Computed values

crystal; symmetry; case; theory; remark; computed energy gap [eV]
O6PtSrTe; P312, trigonal; (0001) plane strained biaxially by -4.5%, remaining dimensions unchanged; r²SCANh+SOC; -; 4.15
Ni5PtCu4Ga2 intermetallic; C2/m, monoclinic; -; HSEsol; doubtful: it relaxed to a cell whose proportions differ from the given one's by over 8%; 0.00